First-principles data

a bilayer of GaSe-type GaInS2 (S-Ga-In-S from the bottom) on PtSe2 in AbC BccB stacking (registry given bottom first, anions in caps, strained to a shared lattice constant a) was studied in r²SCAN+rVV10 (remark: not checked against measurements), where its energy relative to AbC AbbA stacking equals 2.25 meV per unit cell, its interlayer gap Δz between the interfacial atomic planes equals 3.182 Å, its electrostatic potential difference (vacuum above minus vacuum below) equals -365.8 mV, its wavenumber of the rigid-layer shear mode equals 13.6 cm-1, its layer-breathing phonon frequency with the layers treated as rigid equals 26.5 cm-1 and its net electron gain of the top layer from the bottom layer equals -1.60 ×10¹² cm⁻². the product adduct in the gas-phase ligand-exchange reaction of Hf(CH3O)(CH3)3 with Al(CH3)3 to give Hf(CH3)4 and Al(CH3O)(CH3)2 (singlet spin state) was studied in ωB97M-V//ωB97X-D3(BJ) (remark: not checked against measurements), where its enthalpy relative to the separated reactants at 298 K equals -103.0 kJ/mol.